- indium zinc oxide (amorphous, 1 In per 3 Zn), O atom (bonded to 1 In and 3 Zn; 3.39 Å from the defect) at interstitial H (charge -1; as a hydroxyl; nearest metals In at 2.4 Å, Zn at 2.5 Å, Zn at 2.6 Å, Zn at 2.8 Å and Zn at 2.9 Å): r²SCAN (remark: not checked against measurements; a learned potential made the glass; it may ionize in a larger cell; metals trap two of the electrons, and in HSE06 such forms are almost never as stable as charge +1; includes a lasting rearrangement of the glass; without the cell's charged background, about 0.2 eV higher per unit of positive charge; with the core hole its sign may differ) initial-state O 1s binding-energy shift (relative to its element's mean in the defect-free film) 0.09 eV, initial-state O 1s binding-energy shift (relative to the same atom without the defect) -0.13 eV
- gas-phase dissociative ionization e⁻ + MoCl(PMe3) → MoCl + PMe3⁺ + 2 e⁻: r²SCAN-D4//ωB97X-D3(BJ) (remark: not checked against measurements) thermochemical threshold energy at 0 K 9.22 eV